compound, space group, method, result
CsFeSi2O6, P1, r2SCAN+U, mean atomic volume 16.1 Å³ per atom
rubidium aluminum titanium oxide (RbAlTiO4), "P2_1/m, #11", r2SCAN+rVV10, magnetic moment per atom 0.00 Bohr magnetons per atom
strontium niobium oxide (Sr3Nb2O8), "R-3m, #166", HSE06, calculated minimum direct band gap 5.86 eV
ScMn6Zn2Ge4, P6/mmm, r²SCAN, mean atomic volume 14.7 Å³ per atom